Calculated properties

HfZrCu$_2$Ga$_2$ in P-3m1, superlattice with a 1 + 1 repeat by DFT-PBEsol => heat of formation -0.4 eV/atom
Mo$_2$IrCo in I4/mmm by PET-OMat-S (machine-learned potential) => heat of formation -0.1 eV/atom